DFT results

| compound | space group | case | theory | calculated band gap [eV] | lab value |
|---|---|---|---|---|---|
| indium sulfide | R3̄, #148 | (112̄0) surface, 6.5 Å thin film | r²SCAN | 2.2 | bulk In2S3 (β, I41/amd): band gap = 2.1 eV (indirect) |
| ordered Hf₀.₇₅Zr₀.₂₅PI | P3m1, #156 | - | HSEsol | 2.1 | - |
| Ge4SnSiN8 | P1 | - | GGA-PBE | 1.4 | - |
| ordered Sn₀.₅Ge₀.₅O₂ | Cmmm, #65 | (010) surface, 13.1 Å thin film | PBE0@PBE | 3.2 | - |
| BP | P-6m2 | sheet, 2 layers | LAK | 1.0 | bulk BP (zinc blende, F-43m): band gap = 1.97 eV (single crystal, 298 K, indirect, electroluminescence) |
| RuCoPd₂Si₈ | R3̄m, #166 | - | GGA-PBE | 0.0 | - |
| BaCa₂S₃ | P3̄m1, #164 | (112̄0) surface, 8.3 Å thin film | PBE+D4 | 2.2 | - |
| InGaAlSb₃ | P3m1, #156 | (112̄0) surface, 8.9 Å thin film | GGA-PBE | 0.7 | - |
| cubic perovskite rubidium magnesium fluoride | Pm3̄m, #221 | - | GGA-PBE | 6.9 | - |
| SnSiO4 | Cmmm | (010) surface, 6.5 Å film | HSE06@PBE | 3.2 | - |
| ZrTi₂N₃ | P3̄m1, #164 | (101̄0) surface, 10.6 Å thin film | BLYP | 0.0 | - |
| ordered Mg₀.₅Zn₀.₅O | R3̄m, #166 | - | GGA-PBE | 2.4 | Mg0.5Zn0.5O (alloy): band gap = 4.5 eV (film, metastable solid solution) |